{"compound": "Si3N4(0001) (β phase, NH2: 6.0 nm⁻², NH: 6.0 nm⁻²)", "system": "I atom (no bond to the surface; accepting 3 H bonds from N) of reacted HI (split into I (with no bond to the surface) and H (on N)), adsorbate coverage of 0.67 per nm²", "method": "r2SCAN+rVV10", "remark": "other products may be lower", "shortest hydrogen-bond length from H to its acceptor (accepted from N) [Å]": 2.35, "height above the adsorbate-free surface's top heavy atom [Å]": 2.3}
{"compound": "AlN(0001) with 0.75 ML NH2 and 0.25 ML NH3 together capping every top Al atom", "system": "Cl atom (no bond to the surface; accepting 3 H bonds from N) of reacted HCl (split into Cl (with no bond to the surface) and H (on N)), adsorbate coverage of 1.00 per nm²", "method": "r2SCAN+rVV10", "remark": "the slab has an unscreened polarization field; other products may be lower", "shortest hydrogen-bond length from H to its acceptor (accepted from N) [Å]": 2.00, "height above the adsorbate-free surface's top heavy atom [Å]": 2.4}
{"compound": "amorphous HfO2 surface at a coverage of 6.7 OH per nm²", "system": "Br atom (no bond to the surface; accepting 5 H bonds from O) of reacted HBr (split into Br (with no bond to the surface) and H (on O)), adsorbate coverage of 0.84 per nm²", "method": "r2SCAN+rVV10", "remark": "one small patch, and a learned potential made the glass; other products may be lower", "shortest hydrogen-bond length from H to its acceptor (accepted from O) [Å]": 2.29, "height above the adsorbate-free surface's top heavy atom [Å]": 0.3}